{"compound": "monoclinic CsLiV₂Si₄O₁₂", "space_group": "C2/m", "method": "r2SCAN+U", "density [g/cm³]": 3.60, "E_hull (compound itself excluded from the hull) [meV per atom]": -6}
{"compound": "triclinic copper titanate", "space_group": "P1", "method": "r2SCAN+U", "density [g/cm³]": 5.21, "E_hull (compound itself excluded from the hull) [meV per atom]": 83}
{"compound": "hexagonal Be₂B₃N₇", "space_group": "P6̄2m", "method": "r2SCAN+rVV10", "density [g/cm³]": 2.31, "E_hull (compound itself excluded from the hull) [meV per atom]": 202, "atomization energy per atom [eV atom⁻¹]": 5.88}
{"compound": "trigonal Ca₂SmRh", "space_group": "P3m1", "method": "r2SCAN", "density [g/cm³]": 4.11, "E_hull (compound itself excluded from the hull) [meV per atom]": 102, "density of states at the Fermi level [per eV per atom]": 0.69}
{"compound": "ScAsS", "space_group": "P3m1", "method": "PBEsol", "density [g/cm³]": 4.19, "E_hull (compound itself excluded from the hull) [meV per atom]": 81, "density of states at the Fermi level [per eV per atom]": 0.30}
{"compound": "Al4GeSiTe2", "space_group": "I-42m", "method": "r2SCAN+rVV10", "density [g/cm³]": 3.66, "atomization energy per atom [eV atom⁻¹]": 3.81}
{"compound": "hexagonal FePdP", "space_group": "P6̄2m", "method": "r2SCAN", "density [g/cm³]": 8.39, "E_hull (compound itself excluded from the hull) [meV per atom]": 50, "atomization energy per atom [eV atom⁻¹]": 4.44, "density of states at the Fermi level [per eV per atom]": 0.47}
{"compound": "hexagonal MgTa₂N₃", "space_group": "P6₃/mcm", "method": "r2SCAN", "density [g/cm³]": 11.60, "E_hull (compound itself excluded from the hull) [meV per atom]": -64, "atomization energy per atom [eV atom⁻¹]": 6.74, "density of states at the Fermi level [per eV per atom]": 0.00}
{"compound": "HfTa3V6Si2", "space_group": "P3m1", "method": "PBEsol", "density [g/cm³]": 10.31, "E_hull (compound itself excluded from the hull) [meV per atom]": 69, "density of states at the Fermi level [per eV per atom]": 1.05}
{"compound": "tetragonal CuIn₂AsTe₂", "space_group": "I4̄m2", "method": "r2SCAN+rVV10", "density [g/cm³]": 5.90, "E_hull (compound itself excluded from the hull) [meV per atom]": 2, "atomization energy per atom [eV atom⁻¹]": 3.25}
{"compound": "NiAs-type MnO", "space_group": "P63/mmc", "method": "r2SCAN+U", "density [g/cm³]": 5.34, "E_hull (compound itself excluded from the hull) [meV per atom]": 106, "measured": "MnO (Fm-3m): density = 5.39 g/cm³ (single crystal, 298 K)"}
{"compound": "rhombohedral Zn₂GaAl", "space_group": "R3̄m", "method": "r2SCAN+rVV10", "density [g/cm³]": 6.13, "E_hull (compound itself excluded from the hull) [meV per atom]": 60, "atomization energy per atom [eV atom⁻¹]": 2.48, "density of states at the Fermi level [per eV per atom]": 0.36}